DFT results

Task: estimate the DFT-r2SCAN result for trigonal Ag<sub>3</sub>FrS<sub>2</sub> (P-3m1).
Answer: median photon energy of the optical transitions 5.172 eV

Q: What does r2SCAN+rVV10 give for rhombohedral SnCaGeP<sub>2</sub> (R3m)?
A: The median photon energy of the optical transitions is 2.709 eV and the E<sub>mix</sub> (ref. CaGe<sub>2</sub>P<sub>2</sub> and CaSn<sub>2</sub>P<sub>2</sub>, both R-3m) is 4.443 meV atom⁻¹.

Task: estimate the DFT-PBEsol result for tetragonal strontium hafnate (P4/mbm).
Answer: median photon energy of the optical transitions 8.433 eV

Q: What does DFT-HSE06 give for orthorhombic BeGeP<sub>2</sub> (Fdd2)?
A: The median photon energy of the optical transitions is 5.712 eV.

Q: What does DFT-r2SCAN give for Mg2AlGa3Ge2N8 (Cm)?
A: The median photon energy of the optical transitions is 7.876 eV and the E<sub>mix</sub> (ref. MgGa<sub>2</sub>GeN<sub>4</sub> and MgAl<sub>2</sub>GeN<sub>4</sub>, both Amm2) is 1.101 meV atom⁻¹.

Task: estimate the HSE06+D3(BJ) result for rhombohedral SiSbTe3 (R-3).
Answer: median photon energy of the optical transitions 2.952 eV

Q: What does DFT-r2SCAN give for rhombohedral cadmium metastannate (R-3c)?
A: The median photon energy of the optical transitions is 8.629 eV.

Q: What does DD-r2SCANH give for monoclinic NaCsGeF<sub>6</sub> (C2)?
A: The median photon energy of the optical transitions is 20.88 eV.

Q: What does DFT-r2SCAN give for tetragonal AlPt<sub>2</sub>Ti<sub>2</sub>Sb (I-42d)?
A: The median photon energy of the optical transitions is 2.760 eV.

Q: What does HSE06+BSE give for delafossite silver aluminate (R-3m)?
A: The median photon energy of the optical transitions is 5.156 eV.

Q: What does DD-r2SCANH give for triclinic Na<sub>3</sub>KH<sub>4</sub>S<sub>4</sub> (P1)?
A: The median photon energy of the optical transitions is 10.72 eV.

Task: estimate the DFT-HSE06 result for orthorhombic CuBiSrS<sub>3</sub> (Cmcm).
Answer: median photon energy of the optical transitions 5.638 eV

Q: What does DFT-r2SCAN give for monoclinic aluminum carbide (C2/m)?
A: The median photon energy of the optical transitions is 6.339 eV.

Task: estimate the r2SCAN+rVV10 result for orthorhombic Au<sub>4</sub>CsRbP<sub>2</sub> (F222).
Answer: median photon energy of the optical transitions 2.704 eV

Q: What does r2SCAN50+SOC give for tetragonal Ti<sub>2</sub>Cd<sub>2</sub>Tl<sub>3</sub>CsO<sub>8</sub> (P-4)?
A: The median photon energy of the optical transitions is 10.21 eV.

Q: What does DFT-r2SCAN give for tetragonal PdBa<sub>3</sub>O<sub>4</sub> (I4/mmm)?
A: The median photon energy of the optical transitions is 6.719 eV.